According to HSE06 hybrid DFT, nitrogen substituting for oxygen in amorphous InGaZnO4 (where the removed O had bonds to Ga (1.85 Å), Zn (2.05 Å) and In (2.16 and 2.55 Å)) (remark: a learned potential made the glass; not checked against measurements, and a related check on crystals missed; one site in one model) has a reaction energy Er for occupying the vacant O site from ½N2 (charge state going from 0 to -1, electron chemical potential at the CBM, negative if downhill) of 0.01 eV and a reaction energy Er for occupying the vacant O site from ½N2 (charge state going from +2 to -1, electron chemical potential at the CBM, negative if downhill) of 0.03 eV.
According to DD-PBE0, the F_O defect in a-In-Ga-O (In/Ga = 1/2) (4-fold O site, pre-defect distances 1.89/2.10 Å to Ga and 2.21/2.24 Å to In) (remark: a learned potential made the glass; not checked against measurements; one site in one model) has a reaction energy Er for occupying the vacant O site from ½F2 (charge state going from 0 to +1, electron chemical potential at the CBM, negative if downhill) of -4.32 eV and a reaction energy Er for occupying the vacant O site from ½F2 (charge state going from +2 to +1, electron chemical potential at the CBM, negative if downhill) of -4.85 eV.
According to HSE06 (relaxed in HSE06), the F_O defect in a-Ga-Zn-O (Ga/Zn = 1/2) (O site originally coordinated by Ga (1.85 Å) and three Zn (1.97, 2.02 and 2.12 Å)) (remark: a learned potential made the glass; not checked against measurements; one site in one model) has a reaction energy Er for occupying the vacant O site from ½F2 (charge state going from 0 to +1, electron chemical potential at the CBM, negative if downhill) of -4.27 eV and a reaction energy Er for occupying the vacant O site from ½F2 (charge state going from +2 to +1, electron chemical potential at the CBM, negative if downhill) of -4.92 eV.
At the r2SCAN meta-GGA level, the N_O defect in a-In-Ga-Zn-O with a cation ratio of In:Ga:Zn = 5:1:3 (original O-site coordination: 1 Zn + 2 In at 1.99, 2.05 and 2.09 Å, respectively) (remark: a learned potential made the glass; not checked against measurements, and a related check on crystals missed; one site in one model; in a larger cell the conduction band may take its electrons) shows a reaction energy Er for occupying the vacant O site from ½N2 (charge state going from 0 to -1, electron chemical potential at the CBM, negative if downhill) of 1.79 eV and a reaction energy Er for occupying the vacant O site from ½N2 (charge state going from +2 to -1, electron chemical potential at the CBM, negative if downhill) of 2.24 eV.
At the r2SCAN meta-GGA level, the F_O defect in a-In-Ga-Zn-O with a cation ratio of In:Ga:Zn = 2:1:2 (O site originally coordinated by Zn (2.01 Å) and three In (2.08, 2.19 and 2.24 Å)) (remark: a learned potential made the glass; not checked against measurements; one site in one model) shows a reaction energy Er for occupying the vacant O site from ½F2 (charge state going from 0 to +1, electron chemical potential at the CBM, negative if downhill) of -4.56 eV and a reaction energy Er for occupying the vacant O site from ½F2 (charge state going from +2 to +1, electron chemical potential at the CBM, negative if downhill) of -5.39 eV.
According to HSE06 (relaxed in HSE06), Cl on O's site in amorphous In-Ga-Zn oxide (In:Ga:Zn = 1:4:1) (at an O site originally bonded to Ga at 1.82 Å, Zn at 1.96 Å, In at 2.08 Å) (remark: a learned potential made the glass; not checked against measurements; one site in one model) has a reaction energy Er for occupying the vacant O site from ½Cl2 (charge state going from 0 to +1, electron chemical potential at the CBM, negative if downhill) of -1.11 eV and a reaction energy Er for occupying the vacant O site from ½Cl2 (charge state going from +2 to +1, electron chemical potential at the CBM, negative if downhill) of -2.87 eV.
According to DD-PBE0, the N_O defect in a-In-Zn-O (In/Zn = 1/2) (4-fold O site, pre-defect distances 1.96/2.03 Å to Zn and 2.06/2.46 Å to In) (remark: a learned potential made the glass; not checked against measurements, and a related check on crystals missed; one site in one model) has a reaction energy Er for occupying the vacant O site from ½N2 (charge state going from 0 to -1, electron chemical potential at the CBM, negative if downhill) of 1.22 eV and a reaction energy Er for occupying the vacant O site from ½N2 (charge state going from +2 to -1, electron chemical potential at the CBM, negative if downhill) of -1.31 eV.
At the HSE06 hybrid DFT level, the Cl_O defect in a-In-Zn-O (In/Zn = 2/1) (4-fold O site, pre-defect distances 2.07/2.10 Å to Zn and 2.17/2.32 Å to In) (remark: a learned potential made the glass; not checked against measurements; one site in one model) shows a reaction energy Er for occupying the vacant O site from ½Cl2 (charge state going from +2 to +1, electron chemical potential at the CBM, negative if downhill) of -1.65 eV.
At the HSE06 (relaxed in HSE06) level, Cl on O's site in amorphous In-Ga-Zn oxide (In:Ga:Zn = 1:3:2) (at an O site originally bonded to Ga at 1.82 Å, Zn at 1.99 Å, Zn at 2.00 Å, Zn at 2.02 Å) (remark: a learned potential made the glass; not checked against measurements; one site in one model) shows a reaction energy Er for occupying the vacant O site from ½Cl2 (charge state going from 0 to +1, electron chemical potential at the CBM, negative if downhill) of -1.05 eV and a reaction energy Er for occupying the vacant O site from ½Cl2 (charge state going from +2 to +1, electron chemical potential at the CBM, negative if downhill) of -1.49 eV.
At the HSE06 (relaxed in HSE06) level, N on O's site in amorphous Ga-Zn oxide (Ga:Zn = 1:5) (mean over sites) (remark: a learned potential made the glass; not checked against measurements, and a related check on crystals missed) shows a reaction energy Er for occupying the vacant O site from ½N2 (charge state going from 0 to -1, electron chemical potential at the CBM, negative if downhill) of 0.23 eV and a reaction energy Er for occupying the vacant O site from ½N2 (charge state going from +2 to -1, electron chemical potential at the CBM, negative if downhill) of -0.71 eV.
At the DD-PBE0 level, the F_O defect in a-In-Ga-O (In/Ga = 2/1) (4-fold O site, pre-defect distances 1.92/1.93 Å to Ga and 2.12/2.17 Å to In) (remark: a learned potential made the glass; not checked against measurements; one site in one model) shows a reaction energy Er for occupying the vacant O site from ½F2 (charge state going from 0 to +1, electron chemical potential at the CBM, negative if downhill) of -4.55 eV and a reaction energy Er for occupying the vacant O site from ½F2 (charge state going from +2 to +1, electron chemical potential at the CBM, negative if downhill) of -4.70 eV.
At the DD-PBE0 level, N on O's site in amorphous Ga-Zn oxide (Ga:Zn = 5:1) (at an O site originally bonded to Ga at 1.85 Å, Ga at 1.85 Å, Ga at 1.89 Å) (remark: a learned potential made the glass; not checked against measurements, and a related check on crystals missed; one site in one model) shows a reaction energy Er for occupying the vacant O site from ½N2 (charge state going from 0 to -1, electron chemical potential at the CBM, negative if downhill) of -1.42 eV and a reaction energy Er for occupying the vacant O site from ½N2 (charge state going from +2 to -1, electron chemical potential at the CBM, negative if downhill) of -2.76 eV.
According to HSE06 hybrid DFT, the Cl_O defect in a-In-Ga-O (In/Ga = 1/1) (O site, first coordination shell in the undefected structure: 3 Ga at 1.85, 1.88, 2.04 Å) (remark: a learned potential made the glass; not checked against measurements; one site in one model) has a reaction energy Er for occupying the vacant O site from ½Cl2 (charge state going from 0 to +1, electron chemical potential at the CBM, negative if downhill) of -1.81 eV and a reaction energy Er for occupying the vacant O site from ½Cl2 (charge state going from +2 to +1, electron chemical potential at the CBM, negative if downhill) of -1.57 eV.
At the DD-PBE0 level, the F_O defect in a-Ga-Zn-O (Ga/Zn = 1/1) (at the oxygen site bound to gallium at 1.84 and 1.89 Å and to zinc at 1.91 Å before defect formation) (remark: a learned potential made the glass; not checked against measurements; one site in one model; includes a lasting rearrangement of the glass) shows a reaction energy Er for occupying the vacant O site from ½F2 (charge state going from 0 to +1, electron chemical potential at the CBM, negative if downhill) of -3.32 eV and a reaction energy Er for occupying the vacant O site from ½F2 (charge state going from +2 to +1, electron chemical potential at the CBM, negative if downhill) of -5.75 eV.
At the HISS level, the F_O defect in a-In-Ga-Zn-O with a cation ratio of In:Ga:Zn = 1:3:6 (O site originally coordinated by Ga (1.93 Å) and three Zn (1.96, 1.99 and 2.05 Å)) (remark: a learned potential made the glass; not checked against measurements; one site in one model) shows a reaction energy Er for occupying the vacant O site from ½F2 (charge state going from 0 to +1, electron chemical potential at the CBM, negative if downhill) of -4.61 eV and a reaction energy Er for occupying the vacant O site from ½F2 (charge state going from +2 to +1, electron chemical potential at the CBM, negative if downhill) of -4.99 eV.
According to DD-PBE0, the N_O defect in a-In-Zn-O (In/Zn = 1/3) (O site originally coordinated by three Zn at 1.95, 1.98 and 2.01 Å and one In at 2.22 Å) (remark: a learned potential made the glass; not checked against measurements, and a related check on crystals missed; one site in one model) has a reaction energy Er for occupying the vacant O site from ½N2 (charge state going from 0 to -1, electron chemical potential at the CBM, negative if downhill) of -0.67 eV and a reaction energy Er for occupying the vacant O site from ½N2 (charge state going from +2 to -1, electron chemical potential at the CBM, negative if downhill) of -2.24 eV.
At the HSE06 (relaxed in HSE06) level, the N_O defect in a-In-Ga-Zn-O with a cation ratio of In:Ga:Zn = 3:1:2 (O site, first coordination shell in the undefected structure: 3 In at 2.03, 2.05, 2.08 Å) (remark: a learned potential made the glass; not checked against measurements, and a related check on crystals missed; one site in one model) shows a reaction energy Er for occupying the vacant O site from ½N2 (charge state going from 0 to -1, electron chemical potential at the CBM, negative if downhill) of 1.09 eV and a reaction energy Er for occupying the vacant O site from ½N2 (charge state going from +2 to -1, electron chemical potential at the CBM, negative if downhill) of 0.04 eV.
According to HSE06 (relaxed in HSE06), the Cl_O defect in a-In-Ga-Zn-O with a cation ratio of In:Ga:Zn = 1:1:2 (fourfold oxygen site, bonds of 1.94 and 2.00 Å to Zn, 2.12 Å to In and 2.14 Å to Ga before defect formation) (remark: a learned potential made the glass; not checked against measurements; one site in one model) has a reaction energy Er for occupying the vacant O site from ½Cl2 (charge state going from 0 to +1, electron chemical potential at the CBM, negative if downhill) of -1.30 eV and a reaction energy Er for occupying the vacant O site from ½Cl2 (charge state going from +2 to +1, electron chemical potential at the CBM, negative if downhill) of -2.50 eV.
According to HISS, the N_O defect in a-In-Ga-Zn-O with a cation ratio of In:Ga:Zn = 2:3:1 (original O-site coordination: 1 Ga + 2 In at 1.83, 2.01 and 2.33 Å, respectively) (remark: a learned potential made the glass; not checked against measurements, and a related check on crystals missed; one site in one model) has a reaction energy Er for occupying the vacant O site from ½N2 (charge state going from 0 to -1, electron chemical potential at the CBM, negative if downhill) of 0.39 eV and a reaction energy Er for occupying the vacant O site from ½N2 (charge state going from +2 to -1, electron chemical potential at the CBM, negative if downhill) of -2.08 eV.
According to HSE06 hybrid DFT, the N_O defect in a-In-Ga-Zn-O with a cation ratio of In:Ga:Zn = 4:1:1 (O site originally coordinated by Ga (2.07 Å) and three In (2.18, 2.19 and 2.20 Å)) (remark: a learned potential made the glass; not checked against measurements, and a related check on crystals missed; one site in one model) has a reaction energy Er for occupying the vacant O site from ½N2 (charge state going from +2 to -1, electron chemical potential at the CBM, negative if downhill) of 2.04 eV.
According to DD-PBE0, the F_O defect in a-Ga-Zn-O (Ga/Zn = 2/1) (O site, first coordination shell in the undefected structure: 3 Ga at 1.86, 1.92, 2.02 Å) (remark: a learned potential made the glass; not checked against measurements; one site in one model) has a reaction energy Er for occupying the vacant O site from ½F2 (charge state going from 0 to +1, electron chemical potential at the CBM, negative if downhill) of -3.96 eV and a reaction energy Er for occupying the vacant O site from ½F2 (charge state going from +2 to +1, electron chemical potential at the CBM, negative if downhill) of -5.43 eV.
According to HISS, the N_O defect in a-In-Zn-O (In/Zn = 1/5) (mean of the values at the individual sites) (remark: a learned potential made the glass; not checked against measurements, and a related check on crystals missed; the sites that gave a value needn't be typical) has a reaction energy Er for occupying the vacant O site from ½N2 (charge state going from 0 to -1, electron chemical potential at the CBM, negative if downhill) of 0.04 eV and a reaction energy Er for occupying the vacant O site from ½N2 (charge state going from +2 to -1, electron chemical potential at the CBM, negative if downhill) of -0.18 eV.
At the DD-PBE0 level, the F_O defect in a-In-Zn-O (In/Zn = 5/1) (at the oxygen site bound to zinc at 1.86 and 1.98 Å and to indium at 2.04 Å before defect formation) (remark: a learned potential made the glass; not checked against measurements; one site in one model) shows a reaction energy Er for occupying the vacant O site from ½F2 (charge state going from 0 to +1, electron chemical potential at the CBM, negative if downhill) of -3.47 eV and a reaction energy Er for occupying the vacant O site from ½F2 (charge state going from +2 to +1, electron chemical potential at the CBM, negative if downhill) of -4.66 eV.
At the HSE06 (relaxed in HSE06) level, F on O's site in amorphous Ga2O3 (at an O site originally bonded to Ga at 1.83 Å, Ga at 1.90 Å, Ga at 1.93 Å) (remark: a learned potential made the glass; not checked against measurements; one site in one model) shows a reaction energy Er for occupying the vacant O site from ½F2 (charge state going from 0 to +1, electron chemical potential at the CBM, negative if downhill) of -3.54 eV and a reaction energy Er for occupying the vacant O site from ½F2 (charge state going from +2 to +1, electron chemical potential at the CBM, negative if downhill) of -5.69 eV.
At the r2SCAN meta-GGA level, the N_O defect in a-In-Ga-O (In/Ga = 1/5) (at the oxygen site bound to gallium at 1.82 and 1.85 Å and to indium at 2.13 Å before defect formation) (remark: a learned potential made the glass; not checked against measurements, and a related check on crystals missed; one site in one model) shows a reaction energy Er for occupying the vacant O site from ½N2 (charge state going from 0 to -1, electron chemical potential at the CBM, negative if downhill) of -0.30 eV and a reaction energy Er for occupying the vacant O site from ½N2 (charge state going from +2 to -1, electron chemical potential at the CBM, negative if downhill) of -1.79 eV.
At the HSE06 (relaxed in HSE06) level, N on O's site in amorphous In-Ga-Zn oxide (In:Ga:Zn = 3:2:1) (at an O site originally bonded to Ga at 1.86 Å, Ga at 1.95 Å, In at 2.15 Å) (remark: a learned potential made the glass; not checked against measurements, and a related check on crystals missed; one site in one model) shows a reaction energy Er for occupying the vacant O site from ½N2 (charge state going from 0 to -1, electron chemical potential at the CBM, negative if downhill) of -0.26 eV and a reaction energy Er for occupying the vacant O site from ½N2 (charge state going from +2 to -1, electron chemical potential at the CBM, negative if downhill) of 0.27 eV.
At the DD-PBE0 level, N on O's site in amorphous In-Ga-Zn oxide (In:Ga:Zn = 3:1:1) (at an O site originally bonded to Ga at 1.85 Å, Ga at 1.95 Å, In at 2.16 Å) (remark: a learned potential made the glass; not checked against measurements, and a related check on crystals missed; one site in one model) shows a reaction energy Er for occupying the vacant O site from ½N2 (charge state going from 0 to -1, electron chemical potential at the CBM, negative if downhill) of 0.62 eV and a reaction energy Er for occupying the vacant O site from ½N2 (charge state going from +2 to -1, electron chemical potential at the CBM, negative if downhill) of 2.38 eV.
According to r2SCAN meta-GGA, the Cl_O defect in a-In-Ga-Zn-O with a cation ratio of In:Ga:Zn = 1:2:1 (O site, original bond lengths 1.99 Å (Zn), 2.16 Å (In), 2.18 Å (Ga), 2.23 Å (In)) (remark: a learned potential made the glass; not checked against measurements; one site in one model) has a reaction energy Er for occupying the vacant O site from ½Cl2 (charge state going from 0 to +1, electron chemical potential at the CBM, negative if downhill) of -2.05 eV and a reaction energy Er for occupying the vacant O site from ½Cl2 (charge state going from +2 to +1, electron chemical potential at the CBM, negative if downhill) of -2.41 eV.
At the r2SCAN meta-GGA level, N on O's site in amorphous In-Ga-Zn oxide (In:Ga:Zn = 1:1:4) (at an O site originally bonded to Ga at 1.85 Å, Ga at 1.85 Å, Zn at 1.92 Å) (remark: a learned potential made the glass; not checked against measurements, and a related check on crystals missed; one site in one model) shows a reaction energy Er for occupying the vacant O site from ½N2 (charge state going from 0 to -1, electron chemical potential at the CBM, negative if downhill) of -0.31 eV and a reaction energy Er for occupying the vacant O site from ½N2 (charge state going from +2 to -1, electron chemical potential at the CBM, negative if downhill) of -0.22 eV.
According to DD-PBE0, the N_O defect in a-In-Ga-Zn-O with a cation ratio of In:Ga:Zn = 4:2:3 (mean of the values at the individual sites) (remark: a learned potential made the glass; not checked against measurements, and a related check on crystals missed) has a reaction energy Er for occupying the vacant O site from ½N2 (charge state going from 0 to -1, electron chemical potential at the CBM, negative if downhill) of 0.07 eV.
At the DD-PBE0 level, the N_O defect in a-In-Zn-O (In/Zn = 1/1) (mean of the values at the individual sites) (remark: a learned potential made the glass; not checked against measurements, and a related check on crystals missed) shows a reaction energy Er for occupying the vacant O site from ½N2 (charge state going from 0 to -1, electron chemical potential at the CBM, negative if downhill) of 0.75 eV and a reaction energy Er for occupying the vacant O site from ½N2 (charge state going from +2 to -1, electron chemical potential at the CBM, negative if downhill) of 0.51 eV.
At the r2SCAN meta-GGA level, the N_O defect in a-In-Ga-Zn-O with a cation ratio of In:Ga:Zn = 2:1:3 (at the oxygen site bound to zinc at 1.85 and 2.10 Å and to indium at 2.15 Å before defect formation) (remark: a learned potential made the glass; not checked against measurements, and a related check on crystals missed; one site in one model) shows a reaction energy Er for occupying the vacant O site from ½N2 (charge state going from 0 to -1, electron chemical potential at the CBM, negative if downhill) of 1.12 eV and a reaction energy Er for occupying the vacant O site from ½N2 (charge state going from +2 to -1, electron chemical potential at the CBM, negative if downhill) of 1.59 eV.